First-principles data

Y4As3P in Pm-3m, cubic by r²SCAN → frequency of the lowest Γ-point optical mode (negative values denote imaginary frequencies) 98.21 cm⁻¹
Cs2NpBr6 in Fm-3m, cubic by LDA+U → net magnetic moment μ 0.3 μB per atom
CF4 phase II, under 1.5 GPa by HSE06+D3 → calculated band gap 12.2 eV
VSn2S3Te2Se in Cm, monoclinic, keeping the TaSn2S3Te2Se lattice by MS0 → net magnetic moment μ 0.1 μB per atom
Ge2Sn2STe3 in P4/mmm, tetragonal by r²SCAN → spectral reflectance at 589 nm 70.59 %, refractive index at 589 nm 3.870, Im(ñ) at 589 nm 5.378, refractive index at 193 nm 1.294, Im(ñ) at 193 nm 1.423
TiSnPtTe6 in Cm, -3.6% biaxial strain in the (010) plane by rev-vdW-DF2 (remark: doubtful: two programs disagree under rev-vdW-DF2) → energy relative to the unstrained structure 15.02 meV atom⁻¹
NaCd2AlTe4 in I-42m by MACE-MPA-0+D3(BJ) (machine-learned potential) (remark: doubtful: it relaxed to a cell whose proportions differ from the given one's by over 8%) → Hill-averaged shear modulus GH 6.19 GPa, VRH Young's modulus 16.99 GPa, elastic tensor component C11 55.23 GPa, elastic tensor component C12 28.77 GPa, elastic tensor component C13 28.14 GPa, elastic tensor component C33 20.42 GPa
CoPtPdCu in F-43m by AM05 (remark: doubtful: it includes the strain energy of another functional's geometry) → ΔHf 0.0 eV per atom
WAs in P6_3/mmc, hexagonal by GGA-PBEsol → density of electronic states g(E) within roughly 0.2 eV on either side of the Fermi level 0.696 states/eV per atom
Y5PAs4 in Immm, orthorhombic, (001) in-plane biaxial strain of +2.4% by r²SCAN → largest P–ligand distance in the first coordination shell 2.968 Å, out-of-plane strain ε⊥ for the (001) orientation -1.332 %
TaPt6Pb in Amm2, orthorhombic, (100) in-plane biaxial strain of +1% by GGA-PBEsol → density of electronic states g(E) within roughly 0.4 eV on either side of the Fermi level 0.527 states/eV per atom, energy relative to the unstrained structure 2.420 meV atom⁻¹, average in-plane stress (tensile positive) 2.333 GPa
cubic Si3N4, +3% biaxial strain in (111), no Poisson relaxation by r²SCAN → median energy of optical transitions 10.39 eV, energy relative to the unstrained structure 37.20 meV atom⁻¹, average in-plane stress (tensile positive) 22.98 GPa